DFT results

- O in place of one Al atom in the top plane of the Al-terminated RuAl(100) surface, O relaxes off the site: r²SCAN+rVV10 on rescaled rev-vdW-DF2 geometries (remark: the same calculation in rev-vdW-DF2 missed its lab check on pure metals; metastable, as the impurity lies lower away from the site) substitutional formation energy E_f (μ_O from gaseous H₂O minus H₂, μ_Al from bulk solid Al) 2.47 eV, ΔE_seg (this site minus the equivalent site at 5.8 Å depth) -2.50 eV
- Si-terminated NbSi₂(101̄2) with one Nb atom 1.2 Å below the surface replaced by Zn: BEEF-vdW on rescaled rev-vdW-DF2 geometries (remark: the same calculation in rev-vdW-DF2 missed its lab check on pure metals) substitution energy of Zn for Nb relative to bulk Zn and bulk Nb 1.78 eV, ΔE_seg (this site minus the equivalent site at 4.1 Å depth) -1.91 eV
- Al substituting for one Si atom at a depth of 1.6 Å in Ni/Si-terminated NiSi(010), unit cell with b < a < c: rev-vdW-DF2 (remark: this method missed its lab check on pure metals) substitution energy of Al for Si relative to bulk Al and bulk Si 0.03 eV, ΔE_seg (this site minus the equivalent site at 5.0 Å depth) 0.07 eV
- Hf in place of one Rh atom 0.5 Å below the Si-terminated MnP-type RhSi(011) surface, axes b < a < c: rev-vdW-DF2 (remark: this method missed its lab check on pure metals) substitution energy of Hf for Rh relative to bulk Hf and bulk Rh 1.16 eV, ΔE_seg (this site minus the equivalent site at 3.3 Å depth) 0.07 eV